First-principles data

At the PBE level, tetragonal V2MnFe(110) surface [P4/mmm, tetragonal] (6.0 Å thick film) (remark: doubtful: it includes the strain energy of another functional's geometry) shows an E_surf of 2.7 J/m2.

According to MACE-MPA-0 (machine-learned potential), Br substituting for S in Pb4SSe2Te [Pmmm] (1 in 4) has a ΔE_sub of -0.3 eV.

According to PBE+D3(BJ), a 2D form of rhombohedral WSTe [R3m, rhombohedral] (1 ML) has a harmonic average of the effective mass of holes over crystal directions of 8.213 m_e.

At the r2SCAN level, Pb2Si2Ge3C [Fmm2] (remark: doubtful: it includes the strain energy of another functional's geometry) shows a heat of formation of 0.4 eV atom⁻¹.

At the PBEsol level, the Na_Mg defect (next to 12 Mg) in cubic Mg7V [Fm-3m, cubic] (x_Na = 14.3%) (remark: not the ground state) shows a near-Fermi-level density of states (DOS, window half-width ≈ 0.4 eV) of 0.617 states/eV per atom, a spin polarization around the Fermi energy of -3.78 %, a total magnetic moment per cell of 2.653 Bohr magnetons and a highest spin moment of any atom of 2.339 Bohr magnetons.

At the PBE+D3(BJ) level, a 2D form of monoclinic ordered Zr0.5Ti0.5Se2 [P2/m, monoclinic] (1 ML) shows a cleavage energy E_cl of 0.5 J/m2.

According to PBE, delta-Ni2Si(100) surface (10.0 Å thick film) has an E_surf of 1.8 J/m2.

At the CHGNet 0.3.0 (machine-learned potential) level, ZnTe(110) surface (13.1 Å thick film) shows an E_surf of 0.1 J/m2. When it is measured, the surface energy is 0.56 J/m² ((110) face, fracture energy, fracture experiments).

At the PBE+D3(BJ) level, hexagonal AgIO3 [P63, hexagonal] shows an average electron effective mass of 1.21 m_e.

According to PBE, a neutral O interstitial in SiO2 [P6322] (36-atom cell, O-rich) has a formation energy of 3.2 eV.

According to PBE+D3(BJ), the Ta_W defect in trigonal NbWS3Se [P3m1, trigonal] (1 out of 4) has a lattice parameter along the a axis of 3.278 Å, a c-axis length of 12.11 Å, an average distance from the impurity site to the 6 nearest atoms of 2.510 Å and a volumetric strain based on volume per atom of 1.216 %.

According to MACE-MPA-0 (machine-learned potential), the Va_W^0 defect (site 1 of 2) in orthorhombic ordered W0.5Mo1.5N [Pmm2, orthorhombic] (24-atom supercell, referenced to the pure elements) has a formation energy of 0.9 eV.